r2SCAN+U run on CuFe2V3O12 in P-1 finished: bulk modulus K = 78 GPa
DFT (r2SCAN) run on Sr5Cr2N7 in P-1 finished: bulk modulus K = 82 GPa
r2SCAN+rVV10 run on ZnIn3AsSe4 in P1 finished: bulk modulus K = 37 GPa
DFT (r2SCAN) run on RaMn2P2 in I4/mmm finished: bulk modulus K = 53 GPa